Computed values

When the (Va_O–Ge_La) defect complex in A-La2O3 (charge +3, on the O site with 6 La at 2.73 Å and the O site with 4 La at 2.37 to 2.45 Å, atom: Ge with 4 O at 1.78 to 1.80 Å, part of the defect) is calculated with PBEsol ΔSCF on r2SCAN geometries (remark: such values missed their lab check), the Ge 2p XPS chemical shift vs. Ge on the La site (q = +1) is 0.11 eV. We ran HSE06 ΔSCF on a Ge atom (bonded to 1 F at 1.78 Å and 3 Ge at 2.45 to 2.46 Å; bonded to the added F; 0.7 Å into the Ge from the interface) at a Ge dangling bond (backed by three Ge) with added F (charge 0; 0.1 Å into the amorphous HfO2 from the interface) in a stack of HfO2/Ge(001) stack (remark: atoms' shifts narrowly missed their lab check; one small model of the interface; includes a wider rearrangement of the stack; atoms move off their sites) and found that its Ge 2p core-level shift relative to the mean binding energy inside defect-free Ge is 0.01 eV. We ran HSE06 ΔSCF on r2SCAN geometries on the (Mg_Al–Ge_Al) defect complex in alpha-Al2O3 (charge 0, atom: Ge with 6 O at 1.88 to 1.92 Å, part of the defect) (remark: such values missed their lab check) and found that its Ge 2p XPS chemical shift vs. Ge on the Al site (q = +1) is -0.56 eV. We ran r2SCAN ΔSCF on the (Va_Ge–P_Ge) defect complex in α-quartz GeO2 (charge -1, atom: Ge with 5 O at 1.77 to 1.94 Å, 3.1 Å from the defect) (remark: such values missed their lab check) and found that its Ge 2p core-level binding energy shift from the defect-free crystal is -0.67 eV, its initial-state Ge 2p binding-energy shift with respect to the pristine crystal is -0.59 eV and its core-hole screening component of the germanium 2p XPS chemical shift vs. the defect-free crystal is -0.08 eV. We ran HSE06 ΔSCF on a Ge atom (bonded to 3 Si at 2.36 to 2.37 Å and 1 Ge at 2.43 Å; 4.5 Å from the defect's centre; 7.7 Å into the Si0.75Ge0.25 from the other interface) at interstitial H (charge -1; 8.9 Å into the Si0.75Ge0.25 from the interface) in a stack of SiO2 on Si0.75Ge0.25(001) strained to Si (remark: atoms' shifts narrowly missed their lab check; one small model of the interface; the alloy is an ordered stand-in) and found that its Ge 2p core-level shift relative to the mean binding energy inside defect-free Si0.75Ge0.25 is -0.31 eV. We ran PBEsol ΔSCF on HSE06 geometries on a Ge atom (bonded to 1 Si at 2.50 Å and 2 Ge at 2.54 to 2.56 Å; 0.0 Å from the defect's centre; 0.1 Å into the Si0.25Ge0.75 from the interface) at a Ge dangling bond (backed by two Ge and one Si) (charge -1; 0.1 Å into the Si0.25Ge0.75 from the interface) in a stack of SiO2 film on a relaxed Si0.25Ge0.75(001) substrate (remark: atoms' shifts narrowly missed their lab check; one small model of the interface; the alloy is an ordered stand-in) and found that its Ge 2p CLS vs. the same atom with the defect absent is -1.18 eV, its initial-state contribution to the Ge 2p core-level shift relative to the same atom without the defect is -1.15 eV and its screening part of the defect-induced Ge 2p core-level shift (same atom, with vs. without the defect) is -0.03 eV. We ran HSE06 ΔSCF on a Ge atom (bonded to 3 O at 1.86 to 1.92 Å; 0.0 Å from the defect's centre; 3.4 Å into the amorphous GeO2 from the interface) at a Ge dangling bond (backed by three O) (charge -1; 3.4 Å into the amorphous GeO2 from the interface) in a stack of GeO2/Ge(001) stack (remark: atoms' shifts narrowly missed their lab check; one small model of the interface) and found that its Ge 2p CLS vs. the same atom with the defect absent is -2.43 eV. We ran PBEsol ΔSCF on r2SCAN geometries on As on Ge's site next to Bi on Ge's site in diamond-cubic Ge (Fd-3m) (at the measured lattice, charge 0, atom: Ge with 1 As at 2.44 Å and 3 Ge at 2.45 to 2.46 Å, 2.4 Å from the defect) (remark: such values missed their lab check; one k-point can split like atoms by about 0.3 eV) and found that its Ge 2p core-level binding energy shift from the defect-free crystal is 0.04 eV. When a Ge atom (bonded to 2 Si at 2.36 to 2.38 Å and 2 Ge at 2.42 to 2.43 Å; 3.3 Å from the defect's centre; 7.6 Å into the Si0.5Ge0.5 from the other interface) at interstitial H (charge +1; 8.3 Å into the Si0.5Ge0.5 from the interface) in a stack of SiO2 on strained Si0.5Ge0.5(001) lattice-matched in plane to Si is calculated with PBEsol ΔSCF on HSE06 geometries (remark: atoms' shifts narrowly missed their lab check; one small model of the interface; the alloy is an ordered stand-in), the Ge 2p CLS vs. the same atom with the defect absent is 0.33 eV, the initial-state contribution to the Ge 2p core-level shift relative to the same atom without the defect is 0.33 eV and the screening part of the defect-induced Ge 2p core-level shift (same atom, with vs. without the defect) is 0.00 eV. We ran HSE06 ΔSCF on r2SCAN geometries on the (Ge_Al–Ca_Al) defect complex in wurtzite AlN (P63mc, hexagonal) (charge 0, atom: Ge with 4 N at 1.81 to 1.89 Å, part of the defect) (remark: such values missed their lab check) and found that its Ge 2p XPS chemical shift vs. Ge on the Al site (q = +1) is -0.64 eV. When a Ge atom (bonded to 2 Ge at 2.45 to 2.46 Å and 1 Si at 2.52 Å; 2.1 Å from the defect's centre; 6.3 Å into the Si0.5Ge0.5 from the interface) at a Ge vacancy (charge 0; 7.8 Å into the Si0.5Ge0.5 from the interface) in a stack of coherent epitaxial Si0.5Ge0.5 film on Si(001) is calculated with r2SCAN ΔSCF on HSE06 geometries (remark: atoms' shifts narrowly missed their lab check; one small model of the interface), the Ge 2p CLS vs. the same atom with the defect absent is -0.18 eV. We ran r2SCAN ΔSCF on the (Va_C–Ge_Si) defect complex in 4H-SiC (4H polytype, charge 0, on the C site with 4 Si at 1.89 Å and the Si site with 4 C at 1.89 to 1.90 Å, atom: Ge with 3 C at 1.96 to 2.10 Å, part of the defect) (remark: such values missed their lab check) and found that its Ge 2p XPS chemical shift vs. Ge on the Si site (q = 0) is -0.47 eV, its Ge 2p initial-state CLS vs. Ge_Si (q = 0) is -0.11 eV and its final-state contribution to the Ge 2p core-level shift relative to Ge on the Si site in charge state 0 is -0.36 eV.